Calculated properties

With DFT (r2SCAN), we obtain for a Mg_Ag center (site 2 of 4) in Ag4Al7 [P1, No. 1] (1 in 12) a density of electronic states g(E) within roughly 0.4 eV on either side of the Fermi level of 0.290 states/eV per atom.